Simulation summary

LaPrNi8Ru2 (1 0 2) surface (Pmma, No. 51) by DFT-r2SCAN -> surface energy 1.87 J/m²
PaCoSn (3 1 0) surface (F-43m, No. 216), spin polarisation off by DFT-r2SCAN -> surface energy 1.48 J/m²
HgZn4BeTe6 (P-421m), (103) surface by r2SCAN+rVV10 -> surface energy 0.42 J/m²
Ti2BN (R-3m), (01-18) surface by DFT-r2SCAN -> surface energy 2.08 J/m²
Hf3CoIrCuInSb2 (10-12) surface (P3m1, No. 156), spin polarisation off by DFT-r2SCAN (remark: may be polar) -> surface energy 1.88 J/m²
Al2S3 (0001) surface (P321, No. 150) by r2SCAN+rVV10 -> surface energy 0.10 J/m²
MoRe16OsAs42 (0 0 1) surface (Cm, No. 8) by r2SCAN+rVV10 -> surface energy 1.26 J/m²
Ba2ZnP2 (1 1 0) surface (Ibam, No. 72) by DFT-r2SCAN -> surface energy 0.52 J/m²
Nb8O (1 1 0) surface (Fmmm, No. 69) by DFT-r2SCAN -> surface energy 2.33 J/m²
Zr2TiN4 (P2/m), (111) surface by DFT-r2SCAN -> surface energy 0.72 J/m²
PaTc3B2 (21-30) surface (P6/mmm, No. 191) by DFT-r2SCAN -> surface energy 2.22 J/m²
Rb2Mg2W3O12 (1 0 0) surface (P213, No. 198) by DFT-r2SCAN -> surface energy 0.49 J/m²